Simulation summary

optB86b-vdW run on CCrNTi [Pm] finished: total magnetic moment per atom = 0.00 Bohr magnetons per atom
MACE-MPA-0 (machine-learned potential) run on Fe9AuSn2 [Cmmm] (remark: without LO-TO splitting) finished: top zone-centre optical mode = 220 cm^-1
AM05 run on CuF [P63mc] finished: average volume per atom = 11.4 Å³/atom
r2SCAN meta-GGA run on half-Heusler CoSbTi, -2.4% axial strain in the [110] direction finished: static k value = 29.0
DFT (PBEsol) run on AlGa4P5 [Cm], (001) plane strained biaxially by -1% finished: direction-averaged hole mass mh (harmonic mean) = 0.221 m_0
PET-MAD-S 1.6 (machine-learned potential) run on Hf2N4NbZr [Cmmm] finished: isotropic shear modulus μ (Hill approximation) = 109.8 GPa, aggregate Young's modulus Y (VRH) = 283.9 GPa, Poisson's ratio (Voigt–Reuss–Hill average) = 0.293, longitudinal wave speed cL in a polycrystal = 5.914 km/s, transverse acoustic velocity vT in polycrystalline form = 3.200 km/s, Debye temperature from elastic constants = 470.2 K
DFT (PBE) run on Co3Fe2Pt3 [P-4m2], [001] axis strained by +2.4%, remaining dimensions unchanged finished: N(E) within ~0.2 eV of EF = 0.847 states/eV per atom, spin polarization near the Fermi level = -60.39 %, largest local spin magnetic moment μ_spin = 3.021 μ_B, strain energy Es = 6.150 meV per atom, axial stress under uniaxial loading (tensile positive) = 6.272 GPa
DFT (PBE) run on Ru [Fm-3m] finished: elastic stiffness constant C44 = 250.3 GPa, Poisson's ratio (Voigt–Reuss–Hill average) = 0.245, longitudinal wave speed cL in a polycrystal = 6.807 km/s, transverse acoustic velocity vT in polycrystalline form = 3.958 km/s, Debye temperature from elastic constants = 544.8 K [lab value: Ru (P63/mmc): longitudinal speed of sound 6.53 km/s, Debye temperature 600 K (0 K); Ru (hcp, P63/mmc): Poisson's ratio 0.25, transverse speed of sound 3740 m/s, or 3.74 km/s]
DFT (PBEsol) run on Fe2PtNi [Cmmm], -2% biaxial strain in the (010) plane finished: N(E) within ~0.2 eV of EF = 0.649 states/eV per atom, spin polarization near the Fermi level = -32.09 %, largest local spin magnetic moment μ_spin = 2.633 μ_B, strain energy Es = 12.32 meV per atom, average in-plane stress (tensile positive) = -8.013 GPa
PET-OMAD-S (machine-learned potential) run on Sn4C3Ge [Amm2] finished: bulk modulus B0 = 97 GPa
DFT-LDA run on Ge2Ga2Te5 [P-3m1] finished: minimum optical phonon frequency ω_min at the Γ point (imaginary modes negative) = -42.98 cm^-1
MEAM (force field) run on B2 AlNi [Pm-3m], (001) plane strained biaxially by +0.5% (remark: without LO-TO splitting) finished: top zone-centre optical mode = 306 cm^-1
DFT (PBE) run on AlGaIn2O6 [R3], -3% (0001) biaxial strain, out-of-plane dimension fixed finished: average in-plane stress (tensile positive) = -16.06 GPa
HSE06@PBE run on Cd3MgS6Zn2 [P3m1], +2% (0001) biaxial strain, out-of-plane dimension fixed finished: calculated VBM–CBM gap = 2.30 eV
DFT (PBE) run on Li2MgNb2O7 [I4/mmm] finished: CBM effective mass = 0.44 m_0
mBJ run on LiNaO [P4/nmm], (001) plane strained biaxially by -2.4% finished: calculated smallest valence-to-conduction band gap at the same k-point = 6.445 eV